Simulation summary

DFT-PBEsol predicts that TiSi2C3 (P3m1) has an elastic constant C13 of 92.12 GPa, an elastic constant C33 of 422.1 GPa, an elastic constant C44 of 32.38 GPa and a Poisson's ratio (Hill average) of 0.323. DFT-PBEsol gives LaPdSi (P-6m2, hexagonal) an elastic constant C13 of 79.11 GPa, an elastic constant C33 of 98.99 GPa, an elastic constant C44 of 21.69 GPa, a Poisson's ratio (Hill average) of 0.390, a longitudinal speed of sound in a polycrystal of 4.304 km/s and a transverse speed of sound in a polycrystal of 1.830 km/s. DFT-PBEsol predicts that CuCo5 (P-62m, hexagonal) has an elastic constant C13 of 130.4 GPa, an elastic constant C33 of 436.8 GPa, an elastic constant C44 of 97.78 GPa, a largest spin moment on one atom of 1.638 μB, a Poisson's ratio (Hill average) of 0.293 and a longitudinal speed of sound in a polycrystal of 6.335 km/s. BEEF-vdW gives BaCaOTe (P63mc, hexagonal) an elastic constant C13 of 26.45 GPa, an elastic constant C33 of 53.61 GPa, an elastic constant C44 of 20.36 GPa, a Poisson's ratio (Hill average) of 0.315, a longitudinal speed of sound in a polycrystal of 3.578 km/s and a transverse speed of sound in a polycrystal of 1.861 km/s. DFT-PBEsol predicts that TaRhNiCu (I-4m2, tetragonal) has an elastic constant C13 of 206.9 GPa, an elastic constant C33 of 346.9 GPa, an elastic constant C44 of 119.6 GPa, a Drude plasma energy (mean over directions) of 4.734 eV, a Drude plasma energy (in the basal plane) of 4.149 eV and a Drude plasma energy (along c) of 5.728 eV. DFT (LDA) predicts that PdBaAs (P-6m2, hexagonal) (lattice fixed to that of LiBaAs) has an elastic constant C13 of 40.17 GPa, an elastic constant C33 of 75.71 GPa, an elastic constant C44 of 27.13 GPa, a Poisson's ratio (Hill average) of 0.309, a longitudinal speed of sound in a polycrystal of 3.697 km/s and a transverse speed of sound in a polycrystal of 1.945 km/s. DFT-PBEsol gives Na3AuI2 (I4/mmm, tetragonal) an elastic constant C13 of 6.66 GPa, an elastic constant C33 of 39.34 GPa, an elastic constant C44 of 5.39 GPa, a Poisson's ratio (Hill average) of 0.289, a longitudinal speed of sound in a polycrystal of 2.515 km/s and a transverse speed of sound in a polycrystal of 1.369 km/s. DFT-PBEsol predicts that Zn5Ga2S8 (I-4m2, tetragonal) has an elastic constant C13 of 52.08 GPa, an elastic constant C33 of 91.01 GPa, an elastic constant C44 of 47.10 GPa, a Poisson's ratio (Hill average) of 0.281, a longitudinal speed of sound in a polycrystal of 5.151 km/s and a transverse speed of sound in a polycrystal of 2.843 km/s. optPBE-vdW predicts that CsNa2Au3Bi2 (R-3m, rhombohedral) (remark: doubtful: it relaxed to a cell whose proportions differ from the given one's by over 8%) has an elastic constant C13 of 16.51 GPa, an elastic constant C33 of 16.99 GPa, an elastic constant C44 of 18.41 GPa, a Poisson's ratio (Hill average) of 0.295, a longitudinal speed of sound in a polycrystal of 1.981 km/s and a transverse speed of sound in a polycrystal of 1.067 km/s. BEEF-vdW predicts that TiSiC2 (P-4m2, tetragonal) has an elastic constant C13 of 123.9 GPa, an elastic constant C33 of 291.2 GPa, an elastic constant C44 of 57.61 GPa, a Poisson's ratio (Hill average) of 0.335, a longitudinal speed of sound in a polycrystal of 8.694 km/s and a transverse speed of sound in a polycrystal of 4.330 km/s. DFT-PBEsol gives Cs2MgPbSe4 (I-42m, tetragonal) an elastic constant C13 of 7.60 GPa, an elastic constant C33 of 64.40 GPa, an elastic constant C44 of 8.15 GPa, a Poisson's ratio (Hill average) of 0.281, a longitudinal speed of sound in a polycrystal of 2.550 km/s and a transverse speed of sound in a polycrystal of 1.407 km/s. DFT-PBEsol gives LiAlS2 (I-42d, tetragonal) an elastic constant C13 of 42.47 GPa, an elastic constant C33 of 62.86 GPa, an elastic constant C44 of 33.75 GPa, a Poisson's ratio (Hill average) of 0.306, a longitudinal speed of sound in a polycrystal of 6.048 km/s and a transverse speed of sound in a polycrystal of 3.199 km/s. DFT-PBEsol gives HfTiMoAg (P4mm, tetragonal) an elastic constant C13 of 112.7 GPa, an elastic constant C33 of 168.3 GPa, an elastic constant C44 of 43.16 GPa, a Poisson's ratio (Hill average) of 0.357, a longitudinal speed of sound in a polycrystal of 4.443 km/s and a transverse speed of sound in a polycrystal of 2.094 km/s. SOGGA predicts that AgRhS2 (R-3m, rhombohedral) has an elastic constant C13 of 87.37 GPa, an elastic constant C33 of 273.1 GPa, an elastic constant C44 of 9.24 GPa and a Poisson's ratio (Hill average) of 0.394. DFT-PBEsol gives Li2TaBiO6 (R3, rhombohedral) an elastic constant C13 of 77.97 GPa, an elastic constant C33 of 229.5 GPa, an elastic constant C44 of 94.76 GPa, a Poisson's ratio (Hill average) of 0.218, a longitudinal speed of sound in a polycrystal of 5.499 km/s and a transverse speed of sound in a polycrystal of 3.302 km/s. rVV10 gives VHfS3Se (P3m1, trigonal) an elastic constant C13 of 12.13 GPa, an elastic constant C33 of 45.57 GPa, an elastic constant C44 of 11.68 GPa, a largest spin moment on one atom of 1.131 μB and a Poisson's ratio (Hill average) of 0.250. DFT-PBEsol gives AlGeP (R3m, rhombohedral) an elastic constant C13 of 36.99 GPa, an elastic constant C33 of 167.4 GPa, an elastic constant C44 of 37.73 GPa, a Poisson's ratio (Hill average) of 0.256, a Vickers hardness (empirical estimate) of 6.996 GPa and a longitudinal speed of sound in a polycrystal of 6.447 km/s. DFT-PBEsol gives Ba2Ca2O2SeTe (P3m1, trigonal) an elastic constant C13 of 35.55 GPa, an elastic constant C33 of 61.06 GPa, an elastic constant C44 of 23.52 GPa, a Poisson's ratio (Hill average) of 0.329, a longitudinal speed of sound in a polycrystal of 3.907 km/s and a transverse speed of sound in a polycrystal of 1.973 km/s. DFT-PBEsol gives ZrRuSi2 (R-3m, rhombohedral) an elastic constant C13 of 99.82 GPa, an elastic constant C33 of 243.0 GPa, an elastic constant C44 of 82.32 GPa, a Drude plasma energy (mean over directions) of 4.263 eV, a Drude plasma energy (in the basal plane) of 4.484 eV and a Drude plasma energy (along c) of 3.783 eV. DFT-PBEsol gives Rb5CuSbAs (R3m, rhombohedral) an elastic constant C13 of 4.28 GPa, an elastic constant C33 of 42.26 GPa, an elastic constant C44 of 2.23 GPa and a Poisson's ratio (Hill average) of 0.346. DFT-PBEsol predicts that Li4BaSb2 (R-3m, rhombohedral) has an elastic constant C13 of 9.90 GPa, an elastic constant C33 of 67.24 GPa, an elastic constant C44 of 18.10 GPa, a Poisson's ratio (Hill average) of 0.190, a longitudinal speed of sound in a polycrystal of 3.960 km/s and a transverse speed of sound in a polycrystal of 2.451 km/s. DFT-PBEsol predicts that Na2AlGaTe4 (I-42m, tetragonal) has an elastic constant C13 of 10.81 GPa, an elastic constant C33 of 76.24 GPa, an elastic constant C44 of 12.16 GPa and a Poisson's ratio (Hill average) of 0.330. DFT-HSE06 gives Na3AuC4N4 (R3c, rhombohedral) an elastic constant C13 of 13.21 GPa, an elastic constant C33 of 32.45 GPa, an elastic constant C44 of 3.15 GPa, a Poisson's ratio (Hill average) of 0.385, a longitudinal speed of sound in a polycrystal of 2.972 km/s and a transverse speed of sound in a polycrystal of 1.286 km/s. DFT-PBEsol gives SbGaO2S (P4mm) an elastic constant C13 of 59.10 GPa, an elastic constant C33 of 137.4 GPa, an elastic constant C44 of 1.93 GPa and a Poisson's ratio (Hill average) of 0.400.